With LAK on r²SCAN geometries, we obtain for an O atom (bonded to 1 Ga and 2 Zn; 3.95 Å from the defect) at interstitial H (charge +1; as a hydroxyl; nearest metals Ga at 2.3 Å, Ga at 2.3 Å, Zn at 2.5 Å, In at 2.9 Å and In at 3.0 Å) in amorphous InGaZnO4 with a low mass density of 5.53 g cm⁻³ (remark: such values missed their lab check; a learned potential made the glass; includes a lasting rearrangement of the glass) a C_Q(¹⁷O) of 4.75 MHz.